Computed values

[r2SCAN-D4//PBE0-D3(BJ)] gas-phase reaction In(nPr)3 → In(nPr)2 + nPr (remark: not checked against measurements): bond dissociation enthalpy at 298 K = 218.2 kJ/mol
[r2SCAN-D4//PBE0-D3(BJ)] gas-phase reaction AlMe3(thf) → AlMe3 + THF, thf: tetrahydrofuran (remark: this method missed its lab check): bond dissociation enthalpy at 298 K = 95.3 kJ/mol